crystal; symmetry; theory; energy of mixing from YAlN2 and YInN2 in the P3m1 structure [meV/atom]; hole mass (harmonic mean over directions) [m_e]
Y3AlIn2N6; P3m1; DFT-PBEsol; 14.87; 2.251